Computed values

C$_{2}$Nb$_{3}$Si$_{2}$V (P3m1, #156) | SevenNet-0 (machine-learned potential) | volume per atom 13.6 Å³ per atom
Hf$_{5}$Pt$_{3}$ (P-4m2, #115), same cell size and shape as Ti$_{5}$Pt$_{3}$ | DFT-PBEsol (remark: doubtful) | electronic DOS in a window of about ±0.2 eV centered on the Fermi energy 0.566 states/eV per atom
CSi$_{5}$ (Imm2, #44), at 3 GPa | DFT-PBEsol (remark: doubtful) | λ 0.215 | mean free path of electrons at 300 K 12.04 nm
LiMgLaPd2 (F222) | DFT-PBEsol | electronic DOS in a window of about ±0.4 eV centered on the Fermi energy 0.453 states/eV per atom | highest Gamma-point phonon wavenumber of the calculated cell 392.8 cm-1 | energy of mixing ΔE$_{mix}$ (reference states: Mg$_{2}$LaPd$_{2}$ and Li$_{2}$LaPd$_{2}$, both in space group I4/mmm) -19.37 meV atom⁻¹